Calculated properties

formula, case, functional, remark, "binding energy relative to interstitial H 5.0 Å into amorphous InGaZnO4, bound positive, midgap Fermi level of amorphous InGaZnO4 [eV]"
O vacancy with added H near the amorphous SiO2/amorphous InGaZnO4 interface (model 2), "within non-crystalline InGaZnO4, 3.2 Å from interface no. 1", r2SCAN, "one site in one model; a nearby site is lower; a lower state of another sort isn't counted; a lower structure may be missing; the passivant doesn't stay bonded at the defect; binding against interstitial H probably comes from the glass's unlike sites, not an attraction; includes a wider rearrangement of the stack; an unsure charge correction; not checked against measurements", 1.75